Formula; Symmetry; Functional; Result
Cl12 Sn5 Sr1; C2/m; r2SCAN+rVV10; "average volume of strontium atoms by Bader partitioning 18.9 Å^3; average volume of tin atoms by Bader partitioning 23.0 Å^3; average volume of chlorine atoms by Bader partitioning 32.5 Å^3"
Ag5 Ba4 Rh2; P2/m; DFT-r2SCAN; "average volume of barium atoms by Bader partitioning 27.8 Å^3; average volume of rhodium atoms by Bader partitioning 25.8 Å^3; average volume of silver atoms by Bader partitioning 28.8 Å^3"
Tl3LaSc2Te6; C2/m; r2SCAN+rVV10; "average volume of thallium atoms by Bader partitioning 31.8 Å^3; average volume of lanthanum atoms by Bader partitioning 23.3 Å^3; average volume of scandium atoms by Bader partitioning 12.3 Å^3; average volume of tellurium atoms by Bader partitioning 42.5 Å^3"
K2TeSe4; C2/m; r2SCAN+rVV10; "average volume of potassium atoms by Bader partitioning 21.1 Å^3; average volume of tellurium atoms by Bader partitioning 33.9 Å^3; average volume of selenium atoms by Bader partitioning 32.8 Å^3"
Ga1 Mg6 Si1; Amm2; DFT-r2SCAN; "average volume of magnesium atoms by Bader partitioning 12.2 Å^3; average volume of gallium atoms by Bader partitioning 44.1 Å^3; average volume of silicon atoms by Bader partitioning 44.7 Å^3"
K4 O8 P2 Pd1; C2/m; DFT-r2SCAN; "average volume of potassium atoms by Bader partitioning 19.9 Å^3; average volume of palladium atoms by Bader partitioning 22.7 Å^3; average volume of phosphorus atoms by Bader partitioning 2.9 Å^3; average volume of oxygen atoms by Bader partitioning 17.8 Å^3"
Rh5Pt3; Cmmm; DFT-r2SCAN; "average volume of rhodium atoms by Bader partitioning 13.5 Å^3; average volume of platinum atoms by Bader partitioning 15.6 Å^3"
Mn1 P2 V1; Pmc21; DFT-r2SCAN; "average volume of vanadium atoms by Bader partitioning 9.5 Å^3; average volume of manganese atoms by Bader partitioning 9.9 Å^3; average volume of phosphorus atoms by Bader partitioning 18.0 Å^3"
Cr1 Ru1 Ti2; P4/mmm; DFT-r2SCAN; "average volume of titanium atoms by Bader partitioning 10.2 Å^3; average volume of chromium atoms by Bader partitioning 15.8 Å^3; average volume of ruthenium atoms by Bader partitioning 21.9 Å^3"
Ba2 Cs1 O5 U1; Immm; r2SCAN+U; "average volume of cesium atoms by Bader partitioning 34.8 Å^3; average volume of barium atoms by Bader partitioning 25.5 Å^3; average volume of uranium atoms by Bader partitioning 15.2 Å^3; average volume of oxygen atoms by Bader partitioning 16.3 Å^3"
Mg1 Rh2 Si2 Y1; P-3m1; DFT-r2SCAN; "average volume of yttrium atoms by Bader partitioning 15.9 Å^3; average volume of magnesium atoms by Bader partitioning 4.8 Å^3; average volume of rhodium atoms by Bader partitioning 21.6 Å^3; average volume of silicon atoms by Bader partitioning 18.3 Å^3"
La2 Ni3 Si5; Ibam; DFT-r2SCAN; "average volume of lanthanum atoms by Bader partitioning 19.6 Å^3; average volume of nickel atoms by Bader partitioning 14.4 Å^3; average volume of silicon atoms by Bader partitioning 16.0 Å^3"
Ag1 Sn1 Sr1; Imm2; DFT-r2SCAN; "average volume of strontium atoms by Bader partitioning 20.1 Å^3; average volume of silver atoms by Bader partitioning 28.1 Å^3; average volume of tin atoms by Bader partitioning 33.6 Å^3"
Fe1 Ir1 Ta1 Zn1; F-43m; DFT-r2SCAN; "average volume of tantalum atoms by Bader partitioning 13.1 Å^3; average volume of iron atoms by Bader partitioning 12.2 Å^3; average volume of iridium atoms by Bader partitioning 20.4 Å^3; average volume of zinc atoms by Bader partitioning 11.2 Å^3"
La1 O12 Y7; I212121; DFT-r2SCAN; "average volume of lanthanum atoms by Bader partitioning 19.2 Å^3; average volume of yttrium atoms by Bader partitioning 13.0 Å^3; average volume of oxygen atoms by Bader partitioning 16.4 Å^3"
C25H27N3O4; P1; r2SCAN+rVV10; "average volume of carbon atoms by Bader partitioning 9.7 Å^3; average volume of hydrogen atoms by Bader partitioning 6.4 Å^3; average volume of oxygen atoms by Bader partitioning 16.7 Å^3; average volume of nitrogen atoms by Bader partitioning 11.8 Å^3"
Tl2HgMnCl6; C2/m; r2SCAN+U+rVV10; "average volume of thallium atoms by Bader partitioning 31.3 Å^3; average volume of mercury atoms by Bader partitioning 19.2 Å^3; average volume of manganese atoms by Bader partitioning 10.9 Å^3; average volume of chlorine atoms by Bader partitioning 28.1 Å^3"
Cs1 Ga2 O16 P5; Pc; DFT-r2SCAN; "average volume of cesium atoms by Bader partitioning 36.4 Å^3; average volume of gallium atoms by Bader partitioning 6.7 Å^3; average volume of phosphorus atoms by Bader partitioning 2.8 Å^3; average volume of oxygen atoms by Bader partitioning 15.6 Å^3"
Cr1 Fe3; Fm-3m; DFT-r2SCAN; "average volume of chromium atoms by Bader partitioning 11.1 Å^3; average volume of iron atoms by Bader partitioning 12.2 Å^3"
F6 Ga1 Mg1; Fm-3m; DFT-r2SCAN; "average volume of magnesium atoms by Bader partitioning 4.4 Å^3; average volume of gallium atoms by Bader partitioning 6.3 Å^3; average volume of fluorine atoms by Bader partitioning 15.6 Å^3"
Co30 Lu6 P19; P-6; DFT-r2SCAN; "average volume of lutetium atoms by Bader partitioning 12.4 Å^3; average volume of cobalt atoms by Bader partitioning 10.3 Å^3; average volume of phosphorus atoms by Bader partitioning 13.7 Å^3"
C16H12FNO3; P-1; r2SCAN+rVV10; "average volume of carbon atoms by Bader partitioning 9.5 Å^3; average volume of hydrogen atoms by Bader partitioning 5.6 Å^3; average volume of oxygen atoms by Bader partitioning 16.6 Å^3; average volume of nitrogen atoms by Bader partitioning 14.4 Å^3; average volume of fluorine atoms by Bader partitioning 16.6 Å^3"
Ir1 Mg1 Pt1 Zr1; I-4m2; DFT-r2SCAN; "average volume of magnesium atoms by Bader partitioning 5.2 Å^3; average volume of zirconium atoms by Bader partitioning 12.4 Å^3; average volume of iridium atoms by Bader partitioning 24.8 Å^3; average volume of platinum atoms by Bader partitioning 24.2 Å^3"
Al1 Ga1 Mn2 Rh4; P4/mmm; DFT-r2SCAN; "average volume of manganese atoms by Bader partitioning 9.9 Å^3; average volume of rhodium atoms by Bader partitioning 18.0 Å^3; average volume of gallium atoms by Bader partitioning 11.4 Å^3; average volume of aluminum atoms by Bader partitioning 5.7 Å^3"